Computed values

monoclinic KC$_{2}$N$_{2}$I (C2/m, monoclinic), B dopant on a C site, 1 out of 8 / optB86b-vdW / calculated maximum gap around the Fermi energy: 4.165 eV / calculated ε(lowest unoccupied) − ε(highest occupied): 0.220 eV
1T-HfTe2 (P-3m1), Ag substituting for Hf, 1 in 9 / HSE12s / electronic DOS in a window of about ±0.4 eV centered on the Fermi energy: 0.254 states/eV per atom
orthorhombic Ca$_{2}$Pd$_{2}$Cu (Immm, orthorhombic), neutral Pd-on-Cu antisite, 30-atom host supercell, chemical potentials taken from the elemental phases / HSE06 hybrid DFT (remark: doubtful: it includes the strain energy of another functional's geometry) / formation enthalpy: -0.58 eV
MnRuIrGe (F-43m), (110) surface, 8.5 Å film / HSE06 hybrid DFT / E$_{vac}$ − E$_{F}$: 4.58 eV